crystal & symmetry & case & functional & formation energy E$_f$ [eV] \\
\hline
Mn$_2$Ti$_7$N$_9$ & Fm-3m & V$_\text{N}^{0}$ defect, N-rich limit & r2SCAN meta-GGA & 0.8 \\